{"formula": "CaCeReH6", "sg": "#216", "xc": "r2SCAN shifted to the HSE06 gap", "refractive index extrapolated to infinite wavelength": 2.34, "optical dielectric constant": 5.48, "refractive index at a wavelength of 589 nm": 2.46, "Abbe's number": 11, "direct absorption onset at α = 1 μm⁻¹ [eV]": 2.90, "calculated absorption onset relative to the band gap [eV]": 0.26}
{"formula": "RbSbS2", "sg": "#2", "xc": "r2SCAN+rVV10 shifted to the HSE06 gap", "refractive index extrapolated to infinite wavelength": 2.40, "optical dielectric constant": 5.75, "refractive index at a wavelength of 589 nm": 2.61, "long-wavelength birefringence": 0.422, "double refraction for 589 nm light": 0.596, "direct absorption onset at α = 1 μm⁻¹ [eV]": 2.78}
{"formula": "Co3Ni3Cu", "sg": "#176", "xc": "r2SCAN meta-GGA", "Co 3d PDOS at EF (states/eV/Co atom)": 0.89, "Ni 3d PDOS at EF (states/eV/Ni atom)": 0.90, "Cu 3d PDOS at EF (states/eV/Cu atom)": 0.21}
{"formula": "Ti6Rh5Ge", "sg": "#71", "xc": "r2SCAN meta-GGA", "Ge 4p orbital occupancy per atom": 3.2, "occupied Ge 4p band center relative to the Fermi level [eV]": -3.79}
{"formula": "MnRh3Pt", "sg": "#11", "xc": "r2SCAN meta-GGA", "formation energy [eV/atom]": -0.2}
{"formula": "LaFe4Cm3O12", "sg": "#6", "xc": "r2SCAN+U shifted to the HSE06 gap", "refractive index at 589 nm for light polarized along b": 2.35, "n (λ = 589 nm, E at 31° to a)": 2.38, "n at 589 nm along the indicatrix axis 31° from the crystallographic c axis": 2.38}
{"formula": "Ag2AlSnTe4", "sg": "#82", "xc": "r2SCAN+rVV10", "⟨V_Bader⟩(Ag) [Å3]": 25.5, "⟨V_Bader⟩(Al) [Å3]": 8.8, "⟨V_Bader⟩(Sn) [Å3]": 29.9, "⟨V_Bader⟩(Te) [Å3]": 43.3}
{"formula": "KCr(CO3)2", "sg": "#148", "xc": "HSE06 hybrid DFT", "calculated band gap Eg [eV]": 4.7}
{"formula": "Pt6Cu5Al", "sg": "#65", "xc": "r2SCAN meta-GGA", "mean imaginary dielectric constant ε₂ due to interband transitions at wavelengths of 800 to 2500 nm": 32}
{"formula": "LaPdPt", "sg": "#63", "xc": "r2SCAN meta-GGA", "formation energy [eV/atom]": -1.0}
{"formula": "Mg5Ga2Bi", "sg": "#140", "xc": "r2SCAN meta-GGA", "calculated band gap Eg [eV]": 0.0}
{"formula": "BaSrGa4O8", "sg": "#162", "xc": "r2SCAN meta-GGA", "Vzz(Ba) [×10²¹ V/m²]": -0.61, "asymmetry parameter of the electric field gradient at Ba": 0.00, "Ba NQCC (absolute value) [MHz]": 3.48, "max. NQR freq. (Ba) [MHz]": 1.74, "Vzz(Sr) [×10²¹ V/m²]": -7.98, "asymmetry parameter of the electric field gradient at Sr": 0.00}
{"formula": "Fr2NiCl4", "sg": "#139", "xc": "r2SCAN+U+rVV10", "splitting between the top valence band and the next same-spin band [eV]": 0.00}
{"formula": "AgCu3Cr4O12", "sg": "#204", "xc": "r2SCAN+U", "Vzz(Cr) [×10²¹ V/m²]": -1.80, "asymmetry parameter of the electric field gradient at Cr": 0.68, "Cr NQCC (absolute value) [MHz]": 6.54, "max. NQR freq. (Cr) [MHz]": 3.51, "Vzz(O) [×10²¹ V/m²]": -10.0, "asymmetry parameter of the electric field gradient at O": 0.59}
{"formula": "La2PSe", "sg": "#59", "xc": "r2SCAN+rVV10", "lightness (L*)": 54, "CIELAB a*": -8, "b* value": -9, "chroma C*": 12}
{"formula": "Y6As5Te", "sg": "C2/m", "xc": "r2SCAN+rVV10", "absorptive part of the interband relative permittivity at 0.5 eV": 0.59, "absorptive part of the interband relative permittivity at 0.75 eV": 0.16, "absorptive part of the interband relative permittivity at 1 eV": 0.07, "absorptive part of the interband relative permittivity at 1.25 eV": 0.05, "absorptive part of the interband relative permittivity at 1.5 eV": 1.7, "absorptive part of the interband relative permittivity at 2 eV": 7.2}